Crystal & System & Method & Remark & Stable charge state at the VBM of amorphous ZrO$_2$ [e] & Equilibrium defect charge in the n-type limit, E$_F$ = E$_C$ of amorphous ZrO$_2$ [e] \\
\hline
interstitial H near the interface of amorphous ZrO2 on amorphous Al2O3 & 4.7 Å into the amorphous Al2O3 from interface 2, bonded to 1 O at charge +1, bonded to 2 Al at charge -1 & HSE06 & one site in one model; shallow levels aren't counted; its depth differs with its charge & 1 & -1 \\